Computed values

## amorphous InGaZnO_x (In/Ga/Zn molar ratio 1/3/2), O atom (neighbours Ga at 1.81 Å (which has 4 O), Ga at 1.82 Å (4 O)), pristine, quenched model 5, 1 eV broadening, energies calibrated against the measured ZnO peak
r²SCAN with half a core hole results
remark: such values missed their lab check; a learned potential made the glass
onset energy of the oxygen K-edge NEXAFS spectrum at the 0.25 Mb level: 531.75 eV
O K-edge absorption centroid position in the 528–548 eV window: 538.66 eV
O K-edge NEXAFS peak position (1st of 3): 535.8 eV
O K-edge absorption peak energy (2nd of 3 peaks): 542.0 eV
position of the 3rd of 3 oxygen K-edge X-ray absorption peaks: 545.2 eV